Calculated properties

Calculations on the elementary step CNH2* + * → NH2* + C* on Mo(321) with optB88-vdW//rev-vdW-DF2 (remark: not checked against measurements) yield a reaction energy (each species adsorbed separately) of -1.13 eV.
With optB88-vdW//r2SCAN+rVV10, we obtain for the reaction HfCl4 → HfCl4* (between the inhibitors) at a full inhibitor layer of bis(dimethylamino)dimethylsilane (bound by SiMe2(NMe2)2 → SiC4H12N* + C2H6N*; 1.3 per nm²) on clean C54-TiSi2(001) surface (cell footprint 1.57 nm²) (remark: not checked against measurements; the slab has a lower form) a reaction energy (from the separated reactants to the adsorbed products) of -2.70 eV.
Calculations on the reaction CH3C* + O* → CH2C* + OH* on the Ir(111) surface with rev-vdW-DF2 (remark: not checked against measurements) yield a reaction energy (each species adsorbed separately) of 0.46 eV.
Calculations on the reaction CHNH* → HCN* + H* on Si-terminated ZrSi2(021) (axes c < a < b) with optB88-vdW//rev-vdW-DF2 (remark: not checked against measurements) yield a reaction energy (each species adsorbed separately) of -0.13 eV.
With optB88-vdW//r2SCAN+rVV10, we obtain for the reaction Ru(tmm)(CO)3 → C7H5O3Ru* + H* (by C-H scission; Ru(tmm)(CO)3 = tricarbonyl(trimethylenemethane)ruthenium) at a full inhibitor layer of aniline (bound by aniline → C6H6N* + ½ H2; 2.0 per nm²), less one molecule per cell, on Co(0001) (clean surface) (cell footprint 1.47 nm²) (remark: not checked against measurements; other bonds change too; the inhibitors move aside, over an unknown barrier) a reaction energy (from the separated reactants to the adsorbed products) of -3.14 eV.
Calculations on the reaction SiF2N(CH3)2* → N(CH3)2* + SiF2* on Si-terminated CoSi2(111) with rev-vdW-DF2 (remark: not checked against measurements) yield a reaction energy (each species adsorbed separately) of 0.58 eV.
With rev-vdW-DF2, we obtain for AlH3(N(CH3)3)(ads) → AlH2(N(CH3)3)(ads) + H(ads) on Rh(111) (remark: this method puts whole depositions too far uphill) a reaction energy (each species adsorbed separately) of -0.10 eV.
With r2SCAN+rVV10, we obtain for the reaction MoCl5 → MoCl4* + Cl* (opening one of the surface's Si-O bonds) on a-SiO2 with 4.1 F/nm² (cell footprint 1.45 nm²) (remark: not checked against measurements; one patch of a glass that a learned potential made; the slab has a lower form) a reaction energy (from the separated reactants to the adsorbed products) of -0.52 eV.
With RPBE//rev-vdW-DF2, we obtain for the reaction Ru(chd)* + O* → Ru* + cyclo[CH(O)CH2CH2CHCHCH]* on Ru(10-15) (chd: 1,3-cyclohexadiene) (remark: this method puts whole depositions too far uphill) a reaction energy (each species adsorbed separately) of 1.53 eV.
With RPBE//r2SCAN+rVV10, we obtain for the reaction WOCl4 → WCl4* + O* on W(110) (clean surface) (cell footprint 1.13 nm²) (remark: not checked against measurements) a reaction energy (from the separated reactants to the adsorbed products) of -3.49 eV.
Calculations on the ALD surface step NH3* + F* → NH2* + HF* on the Al-terminated γ-TiAl(110) slab with RPBE//rev-vdW-DF2 (remark: not checked against measurements) yield a reaction energy (each species adsorbed separately) of 1.01 eV.
Calculations on scission of SiCl2* into SiCl* and Cl* on the (011) face of IrSi terminated by Si (axes b < a < c) with RPBE//rev-vdW-DF2 (remark: not checked against measurements) yield a reaction energy (each species adsorbed separately) of -0.24 eV.
Calculations on the etch step (*Si)2(*SiCl)Si• + CF3I(g) → (*Si)2(*SiCl)SiI + CF3(g) (the dangling bond taking I from CF3I) on Si(100)-(2×1), with one Cl on each dimer atom (1.18 nm² cell) with HSE06-D3(BJ)//r2SCAN+rVV10 with a ωB97M-V cluster correction (remark: not checked against measurements) yield a reaction energy (from the separated reactants to the separated products) of -0.63 eV, a reaction energy (from the separated reactants to the adsorbed products, before desorption) of -0.73 eV and a desorption energy of the gaseous product of 0.10 eV.
Calculations on the reaction [C5HF6O2]* + MoO2Cl2 → Cl* + [C5HF6O2]MoO2Cl* at a full inhibitor layer of hexafluoroacetylacetone (enol) (bound by Hhfac → C5HO2F6* + ½ H2; 2.8 per nm²) on bare TiN(100) surface (cell footprint 1.78 nm²) with rev-vdW-DF2//r2SCAN+rVV10 (remark: not checked against measurements; its electronic state is in doubt; other bonds change too) yield a reaction energy (from the separated reactants to the adsorbed products) of 0.64 eV.
Calculations on the reaction phenol → C6H5O* + H* (by C-H scission) on Cu(111) (clean surface) (cell footprint 0.88 nm²) with RPBE//r2SCAN+rVV10 (remark: not checked against measurements) yield a reaction energy (from the separated reactants to the adsorbed products) of 1.38 eV.
With r2SCAN+rVV10, we obtain for the reaction N-H* + PH3 → N-PH2* + H2 on amorphous Si2N2O surface model with NH2, OH and NH groups at respective areal densities of 1.7, 3.4 and 3.4 nm⁻² (cell footprint 1.18 nm²) (remark: not checked against measurements; its edge-sharing tetrahedra may be unusually reactive; one patch of a glass that a learned potential made; the slab has a lower form) a reaction energy (from the separated reactants to the adsorbed products) of 0.23 eV, a reaction energy (from the separated reactants to the separated products) of 0.30 eV and a desorption energy of the gaseous product of 0.07 eV.
With HSE06-D3(BJ)//r2SCAN+rVV10, we obtain for the reaction Mg(C5H5)2(g) + H* → MgC5H5* + C5H6(g) (exchange with a surface group; the molecule's C atom bonds to the surface group's H atom, and the rest of the molecule stays on the surface) at a surface N adatom on H-covered Al0.25Ga0.75N(0001)-2×2 with N adatoms (1.04 nm² cell) (remark: not checked against measurements; one random arrangement of the alloy) a reaction energy (from the separated reactants to the separated products) of 0.53 eV, a reaction energy (from the separated reactants to the adsorbed products, before desorption) of -0.25 eV and a desorption energy of the gaseous product of 0.78 eV.
Calculations on the elementary step Al(C2H5)3* → Al(C2H5)2* + C2H5* on Al3Sc(111) with mixed Al/Sc termination with optB88-vdW//rev-vdW-DF2 (remark: this method puts whole depositions too far uphill) yield a reaction energy (each species adsorbed separately) of -0.25 eV.
Calculations on *MoF6 + *SiCl3 → *MoF5 + *SiCl3F on Si-terminated Mo3Si(110) with RPBE//rev-vdW-DF2 (remark: this method puts whole depositions too far uphill) yield a reaction energy (each species adsorbed separately) of -0.13 eV.
With RPBE//rev-vdW-DF2, we obtain for the elementary step CH3CH2CH3* + * → CH3CH2CH2* + H* on Al3Ti(110) with Al termination (remark: not checked against measurements) a reaction energy (each species adsorbed separately) of 0.83 eV.
With optB88-vdW//r2SCAN+rVV10, we obtain for the reaction Hf(NMe2)4 → Hf(NMe2)3* + NMe2* (with further changes of bonds; Hf(NMe2)4 = tetrakis(dimethylamido)hafnium) on wurtzite-phase ZnO(0001) hydroxylated to a coverage of 5.6 bridge-bonded OH per nm² (cell footprint 1.08 nm²) (remark: not checked against measurements; other bonds change too; the polar slab has an unscreened field) a reaction energy (from the separated reactants to the adsorbed products, with the surface annealed) of -3.96 eV.
Calculations on the reaction HCl* + O* → OH* + Cl* on Si-terminated hexagonal MoSi2(10-11) with optB88-vdW//rev-vdW-DF2 (remark: not checked against measurements) yield a reaction energy (each species adsorbed separately) of -1.19 eV.
Calculations on the reaction O-H* + Hf(NO3)4 → O-Hf(NO3)3* + HNO3 on amorphous Al2O3 surface bearing 7.2 OH groups per nm² (cell footprint 1.11 nm²) with optB88-vdW//r2SCAN+rVV10 (remark: not checked against measurements; one patch of a glass that a learned potential made; other bonds change too; the slab has a lower form) yield a reaction energy (from the separated reactants to the adsorbed products) of -1.49 eV, a reaction energy (from the separated reactants to the separated products) of -0.80 eV and a desorption energy of the gaseous product of 0.69 eV.
With optB88-vdW//rev-vdW-DF2, we obtain for the reaction CH3OH* → CH3O* + H* on Mo/N-terminated β-Mo2N(001) (remark: not checked against measurements) a reaction energy (each species adsorbed separately) of -0.69 eV.